Calculated properties

- zirconium disilicide (space group Cmcm, #63), sulfur trapped by the zirconium vacancy, S next to 2 Si and 5 Zr, host Si displaced off the lattice sites: r2SCAN S LVM energy (lowest of 3 modes, fixed host) 25 meV, S vibrational energy ħω (middle of three modes, frozen host lattice) 28 meV, highest of the three localised-mode energies of sulfur (frozen host) 29 meV